When TlGeS₂ (Pnma, #62) is calculated with r2SCAN+rVV10, the ΔE_hull is 0.0 meV atom⁻¹, the E_coh is 3.61 eV atom⁻¹, the volumetric mass density is 5.58 g/cm^3 and the formation energy E_f calculated with spin–orbit coupling (SOC) is -0.425 eV atom⁻¹. When SnSO4 (P-1) is calculated with r2SCAN+rVV10, the mdh* is 1.3 mₑ, the effective density of states in the valence band at 300 K is 3.6e+19 cm⁻³ and the VB1–VB2 splitting is 0.94 eV.